## Ni₂PdCo₂ [I4/mmm, tetragonal]
DFT (PBEsol) results
density of states within about 0.2 eV of the Fermi level: 1.056 states/eV per atom
spin polarisation near the Fermi level: -70.24 %
largest spin moment on one atom: 1.787 μB

## (101)-oriented Ga₄V₂Hf surface [I4/mmm, tetragonal], 8.0 Å film
HSE06 hybrid DFT results
density of states within about 0.2 eV of the Fermi level: 0.491 states/eV per atom

## Pt₃Rh [Pm-3m, cubic]
r2SCAN meta-GGA results
density of states within about 0.2 eV of the Fermi level: 1.706 states/eV per atom
mean Fermi velocity: 3.584 10⁵ m/s

## Sc8Ta [I4/mmm], (001) surface, 9.0 Å film
HSE03 results
density of states within about 0.2 eV of the Fermi level: 1.148 states/eV per atom

## CaNbIr2Al [I-4m2]
DFT-LDA results
density of states within about 0.2 eV of the Fermi level: 0.831 states/eV per atom

## Fe5B2 [Cmmm]
HSE06 hybrid DFT results
density of states within about 0.2 eV of the Fermi level: 0.279 states/eV per atom
spin polarisation near the Fermi level: -18.77 %
largest spin moment on one atom: 3.095 μB

## (010)-oriented NiPdCa₃ surface [P2₁/m, monoclinic], 6.2 Å film
r2SCAN meta-GGA results
density of states within about 0.2 eV of the Fermi level: 0.407 states/eV per atom

## (100)-oriented SnNbTa surface [I4mm, tetragonal], 3.5 Å film
r2SCAN+SOC results
remark: doubtful
density of states within about 0.2 eV of the Fermi level: 0.619 states/eV per atom

## Cr₂CoTe₄, (001) thin film, about 12 Å thick (on the ordered crystal's own axes), with Se for the outermost Te
r2SCAN meta-GGA results
density of states within about 0.2 eV of the Fermi level: 0.383 states/eV per atom
spin polarisation near the Fermi level: 82.65 %
largest spin moment on one atom: 3.480 μB

## (10-10)-oriented SnAgLu surface [P6₃mc, hexagonal], 8.0 Å film
r2SCAN+SOC results
density of states within about 0.2 eV of the Fermi level: 0.513 states/eV per atom

## Al₃In₂PdY₃ [P-62m, hexagonal]
vdW-DF3-opt2 results
density of states within about 0.2 eV of the Fermi level: 0.319 states/eV per atom

## Sc3Ru2Au [P4/mmm], (110) surface, 9.2 Å film
DFT (PBEsol) results
density of states within about 0.2 eV of the Fermi level: 0.683 states/eV per atom